When interstitial H near the interface of nitrided SiO2 on Si(110) (9.4 Å into the Si from interface 1, bonded to 2 Si at charge +1, bonded to 1 Si at charge -1) is calculated with DFT-HSE06 (remark: one site in one model; a metastable level; its depth differs with its charge; this method missed its lab check; includes rebonding), the vertical transition level relative to the Si valence band maximum, q = -1 → 0 is 0.32 eV, the relaxation energy after the vertical transition from charge -1 to 0 is 0.37 eV and the 1D configuration coordinate offset ΔQ, charge states 0/-1 is 5.4 amu^½ Å.